Calculated properties

crystalline silicon (Fd-3m) with 7.7×10²⁰ cm⁻³ of oxygen impurities occupying 1.56% of the lattice sites, periodic array of neutral dopants, at the undoped r2SCAN lattice, site symmetry mm2 by r²SCAN → average relative change in lattice parameter for an unconstrained cell -0.270 %, fractional lattice constant change divided by dopant number density -3.48 Å³
bare A face of GaAs(111) reconstructed with 2×2 periodicity, reaction CCl4(g) → CCl3* + Cl* (dissociative adsorption; CCl3 goes to the As atom and Cl to the Ga atom) at two bonded surface atoms (bare Ga and bare As), in-plane supercell area 1.66 nm² by RPBE//r2SCAN+rVV10 (remark: r2SCAN+rVV10 missed its lab check on barriers) → surface reaction barrier from the adsorbed reactant, E$_{act}$ 0.39 eV, transition-state energy relative to the separated reactants 0.63 eV, E$_a$,rev (largest minimum-to-saddle rise) 0.53 eV, energetic span δE, max(E$_j$ − E$_i$) with state j after state i 0.63 eV
amorphous InGaZnO_x (In/Ga/Zn molar ratio 3/2/1), O atom (bonded to 2 In and 1 Ga at 1.84 to 2.16 Å), quenched sample no. 7, free of defects by HSE06 on r2SCAN geometries (remark: such values missed their lab check; a learned potential made the glass) → C_Q(¹⁷O) 2.75 MHz
bare, distorted (100) surface of cubic TaN, intact adsorbed Ru(EtCp)2, at a coverage of 0.65/nm² by r2SCAN on r2SCAN+rVV10 geometries (remark: the thin slab distorts; the surface is metastable, as it has a lower form; a lower magnetic state wasn't used; partly dissociated, with a bond stretched by over 18%; a bond of the surface opens) → work function Φ of the adsorbate/substrate system 3.15 eV
gaseous VCp(OH)⁺, triplet, cation of: (cyclopentadienyl)(hydroxo)vanadium by ωB97X-D3(BJ) → zero-point energy E$_{ZP}$ 2.660 eV
N-vacancy–2H complex near the interface of an Al$_2$SiO$_5$ overlayer on GaN(0001), 1.5 Å into the GaN from its (0001) gallium-face interface with Al$_2$SiO$_5$ (interface 1) by HISS (remark: one site in one model; a metastable level in HSE06; the passivant doesn't stay bonded at the defect; the defect moves or rebonds away from this site; includes a wider rearrangement of the stack; the same calculation in HSE06 missed its lab check) → +4/+3 trap level above the GaN valence band edge 1.38 eV
the aqueous equilibrium [Zn(H2O)6]²⁺ + C10H8N2 ⇌ [Zn(C10H8N2)(H2O)4]²⁺ + 2 H2O, ligand, in any protonation state: 2,2′-bipyridine by ωB97M-V/SMD//B3LYP-D4 with 12 explicit outer waters (remark: this method missed its lab check; the method's mean absolute error on like measurements is 2.5 log units) → common logarithm of the equilibrium binding constant at 25 °C 8.5, Δ$_r$G⦵(25 °C) -48.4 kJ/mol
reaction SiH$_3$CH$_3$* → SiH$_2$CH$_3$* + H* on Ru/Si-terminated CsCl-type RuSi(110) precovered with 13.4 O per nm², slab cell with a surface area of 0.97 nm² by optB88-vdW//rev-vdW-DF2 (remark: the same calculation in rev-vdW-DF2 missed its lab check on clean surfaces' barriers; the surface itself rearranges; the layer rearranges into a lower form than its reference; it may split as it lands; the layer has a lower arrangement that the search missed; counts from the reactant's rearranged layer; the top may be too high, as its layer is in a higher form than the reactant's; may include a further rebuilding of the surface; the barrier may be too low, as DFT didn't follow the whole path) → forward barrier E$_a$,fwd, referenced to the adsorbed reactant 1.40 eV
amorphous InGaZnO_x (In/Ga/Zn molar ratio 1/1/2), O atom (bonded to 2 In and 1 Ga; 3.06 Å from the defect) at interstitial H (charge -1; as H on metal; nearest metals Zn at 1.7 Å, In at 2.0 Å, In at 2.8 Å, Zn at 3.1 Å and Ga at 3.4 Å) by HSE06 on r2SCAN geometries (remark: such values missed their lab check; a learned potential made the glass; usually not the lowest form at this charge) → C_Q(¹⁷O) 5.38 MHz
rutile SnO2 (space group P42/mnm), Ga on Sn's site next to Nb on Sn's site, in its lowest form at each charge by DD-r2SCAN (remark: not checked against measurements) → P$_{min}$ (q = 0), lowest principal value of the elastic dipole tensor P$_{ij}$ (P > 0 for expansion) -12.3 eV, middle principal value of the elastic dipole tensor P$_{ij}$ at q = 0 (positive = expands the crystal) -10.8 eV, largest eigenvalue of the defect force-dipole tensor at charge 0 (positive when the defect expands the lattice) -5.2 eV
aqueous cleavage of the Ti-N bond of Ti(OH)3-NHTi(OH)3 (a cluster model of the oxidised surface of a nitride of Ti) by oxalic acid, 3 added explicit waters, c(etchant) = 1 mol/L, via initial addition of the new group to the metal by PBE0-D3(BJ)/SMD//B3LYP-D4 (remark: this method missed its lab check; includes the metal's uptake of water; the metal may hold too few waters; forms with a further bridge, which can be much lower, were left out) → G(product complex) − G(separated reactants) at 25 °C -144.6 kJ/mol
gaseous WI2, name: tungsten diiodide by binary-encounter-Bethe (BEB) theory on G0W0 levels//ωB97X-D3(BJ) (remark: not checked against measurements) → Maxwellian electron-impact ionization rate coefficient at T$_e$ = 2 eV 1.2e-15 m³/s, Maxwellian electron-impact ionization rate coefficient at T$_e$ = 3 eV 8e-15 m³/s, Maxwellian electron-impact ionization rate coefficient at T$_e$ = 5 eV 4.1e-14 m³/s, Maxwellian electron-impact ionization rate coefficient at T$_e$ = 10 eV 1.7e-13 m³/s
acetylacetone (enol) adsorbed on fluorinated monoclinic ZrO2(001), with 7.5 bridging F per nm², 0.93 intact molecules per nm² by r2SCAN+rVV10 (remark: not checked against measurements) → E$_{slab}$+ads − E$_{slab}$ − E$_{ads}$,free -1.49 eV
amorphous In-Ga mixed oxide with a molar In-to-Ga ratio of 1:1, hydroxyl's H at interstitial H (charge -1; with two electrons trapped on metals) by HSE06 on r2SCAN geometries (remark: such values missed their lab check, which had only other elements; a learned potential made the glass; some sites may ionize in a larger cell; some sites aren't minima in HSE06; most sites include a lasting rearrangement of the glass; most sites are probably less stable than at charge +1) → site-averaged ²H NMR quadrupolar coupling magnitude C_Q (32 sites) 0.229 MHz, min. absolute ²H QCC (C_Q, 32 sites) 0.146 MHz, upper end of the range of ²H C_Q magnitudes at 32 sites 0.293 MHz, spread (1 s.d.) in the absolute value of the nuclear quadrupole coupling constant C_Q of ²H among 32 sites 0.045 MHz, size of the quadrupole coupling C_Q of ²H, mean over the 3 sites where its O is bonded to 2 Ga 0.190 MHz, ²H C_Q magnitude (mean of the 9 sites on O bonded to 2 In and 1 Ga) 0.242 MHz
GaN in the NaCl (B1) structure containing 8.33% beryllium and 8.33% silicon on the metal sites, 0 GPa, Ga$_{40}$Be$_4$Si$_4$N$_{48}$ quasirandom supercell, single configuration by r2SCAN+rVV10 (remark: this method missed its lab check) → relative energy (wurtzite phase = 0) 878.6 meV per formula unit
monoclinic-phase HfO$_2$(001) capacitor with Ti$_3$AlC(001) electrodes, O atom (bonded to 1 Ti at 1.99 Å and 2 Hf at 2.00 to 2.21 Å; 3.2 Å from the defect's centre; 1.9 Å into the monoclinic HfO2(001) from the electrode's outer plane) at C on O's site (1.5 Å outside the electrode's outer plane) in a stack by PBEsol ΔSCF on r2SCAN geometries (remark: atoms' shifts narrowly missed their lab check; one small model of the interface; atoms move off their sites; the stack's own moments are left out; the shift's zero is unsure by a few tenths of an eV) → O 1s binding energy shift referenced to the average in defect-free monoclinic HfO$_2$(001) at 3–5.5 Å from the metal -1.00 eV, initial-state part of the O 1s XPS chemical shift, measured from the mean line position 3–5.5 Å away from the metal in (001)-oriented monoclinic HfO$_2$ with the defect absent -0.45 eV, O 1s ΔBE, final-state part (ref. mean line 3–5.5 Å from the metal in defect-free m-HfO$_2$(001)) -0.55 eV
gallium(III) nitride (GaN), Be-F pair (Be$_{Ga}$–F$_{i}$), defect charge 0, C1 point symmetry by RPBE at r2SCAN's lattice → bond length r(F–N) in the defect centre 1.559 Å, bond length r(Be–F) in the defect centre 1.631 Å
Sr:Hf$_{0.25}$Zr$_{0.75}$O$_2$ in the antipolar Pbca phase, 6.25 cation% Sr, with compensating V_O on 3.12% of O sites, 0 GPa, Zr$_{23}$Hf$_7$Sr$_2$O$_{62}$ quasirandom supercell, single configuration by r2SCAN+rVV10 → cell volume normalized per cation site 33.99 Å³
a free-standing (100) film of 8 cation layers cut from tetragonal (P42/nmc) Hf0.5Zr0.5O2, indexed on a 3.6 × 3.6 × 5.2 Å cell, Hf and Zr in alternate planes, with 1 × (O replaced by 2 Cl) on each face per 37 Å² cell by r2SCAN+rVV10 (remark: not checked against measurements; the k-mesh can miss a band edge) → E$_{ea}$ relative to the bulk conduction-band edge (mean of both sides) 4.19 eV
bare ($\bar{1}$11) surface of monoclinic HfO$_2$, C atom (in C4H13N2Si; bonded to 3 H and N; one of 4 alike) of the adsorbed product of the step SiH(NMe2)3 → SiH(NMe2)2* + NMe2*, at a coverage of 0.76/nm² by r2SCAN on r2SCAN+rVV10 geometries (remark: the product may have lower forms) → ground-state q$_{Bader}$(C) 0.30 e, QTAIM charge of C in the presence of the core hole, including the hole's charge -0.80 e, extra electrons in the adsorbate's Bader volumes with the core hole relative to the ground state (overestimate of charge transfer) 0.15, range (max − min) of C 1s shifts over like atoms in the initial-state approximation 0.10 eV
F_1 on clean InP(110) by transition-state theory on rev-vdW-DF2 with r2SCAN+rVV10's prefactor (remark: the same calculation in r2SCAN+rVV10 missed its lab check on barriers) → rate constant k$_{hop}$(25 °C) per path, second easiest direction 0.39 s⁻¹, rate constant k$_{hop}$(100 °C) per path, second easiest direction 150 s⁻¹, rate constant k$_{hop}$(250 °C) per path, second easiest direction 140000 s⁻¹, rate constant k$_{hop}$(400 °C) per path, second easiest direction 6e+06 s⁻¹
silicon (Si), Ge-Te pair (GeSi–TeSi), total magnetic moment 0 μB for q = +2 and 1 μB for q = +1 by HISS (remark: this method missed its lab check) → (2+/1+) double donor level above the valence band 1.03 eV, (2+/1+) double donor level below the conduction band 0.39 eV
niobium(IV) carbide (NbC) (space group Fm$\bar{3}$m), La diffusion via vacancies, Nb sublattice, paired with V_Nb, rich limits at the elemental references or the onset of spontaneous vacancy formation, other compounds not considered by r²SCAN (remark: this method missed its lab check; may not be converged with the cell's size; an upper bound; diffusion in real samples may be far faster) → Q with thermal equilibrium vacancies (Nb-rich limit) 6.89 eV, Q with thermal equilibrium vacancies (C-rich limit) 6.82 eV
theta-aluminium oxide (space group C2/m), Hf-vacancy pair (HfAl–VAl), lowest-energy configuration for each charge state by HSE06 (remark: the supercell may bias an open shell's anisotropy; its two charges lie on unlike sites or axes; not checked against measurements) → CTL (-1/-2) referenced to the valence band edge, cell volume changed hydrostatically by -1.5% 1.960 eV, CTL (-1/-2) referenced to the valence band edge, cell volume changed hydrostatically by +1.5% 2.075 eV, (-1/-2) charge transition level above the VBM at -2% biaxial strain in the (001) plane 1.651 eV, (-1/-2) charge transition level above the VBM at +2% biaxial strain in the (001) plane 2.187 eV, Fermi level above E$_V$ at which the stable charge state changes between -1 and -2, at -1% strain under uniaxial stress along [100] 2.063 eV, Fermi level above E$_V$ at which the stable charge state changes between -1 and -2, at +1% strain under uniaxial stress along [100] 1.971 eV